Computed values

r²SCAN+rVV10 predicts that an unsupported 8-cation-layer (101) slab cleaved from ferroelectric o-HfO2 (Pca21) (polar axis c, with 1 × (O replaced by NH) on each face per 36 Å² cell) (remark: not checked against measurements; it may have no barrier to the lower form; only metastable) has a cation interlayer distance d_1,2, counted from the positive polar face of 1.369 angstrom, a cation interlayer distance d_2,3, counted from the positive polar face of 2.012 angstrom, a cation interlayer distance d_3,4, counted from the positive polar face of 1.767 angstrom, a cation interlayer distance d_4,5, counted from the positive polar face of 1.844 angstrom, a cation interlayer distance d_5,6, counted from the positive polar face of 1.850 angstrom and a cation interlayer distance d_6,7, counted from the positive polar face of 1.919 angstrom. r²SCAN+rVV10 gives an unsupported 4-cation-layer (001) slab cleaved from ferroelectric o-ZrO2 (Pca21) (polar axis c, with 1 × (F⁻ added on the positive face and O replaced by F on the negative face) per 27 Å² cell) (remark: not checked against measurements) a cation interlayer distance d_1,2, counted from the positive polar face of 2.403 angstrom, a cation interlayer distance d_2,3, counted from the positive polar face of 2.539 angstrom and a cation interlayer distance d_3,4, counted from the positive polar face of 2.503 angstrom.